First-principles data

Compound & Case & Functional & Remark & Minimum Ta-O distance between adsorbate Ta and surface O [angstrom] & Shortest H-bond distance r(H···Cl), surface O-H donor [angstrom] & Maximum change in Ta–Cl bond length upon adsorption [angstrom] \\
\hline
TaCl5 on hydroxylated β-Ga2O3(010) with 5.8 μ1-OH and 5.8 bridging OH per nm² & molecular adsorption, coverage 0.73 nm⁻² & r2SCAN+rVV10 & a bond of the surface opens & 1.87 & 2.15 & 0.184 \\